DFT results

Formula; Symmetry; Case; Functional; Result
Ta7Ir; Pm-3; Mössbauer signal from 193Ir nuclei; r2SCAN; "isomer shift (IS) at the Ir site relative to Ir metal 1.25 mm/s; quadrupole splitting (QS) at the Ir site 0.00 mm/s"
Ti5Ru4Ir; P4/mmm; Mössbauer signal from 193Ir nuclei; r2SCAN; isomer shift (IS) at the Ir site relative to Ir metal 1.32 mm/s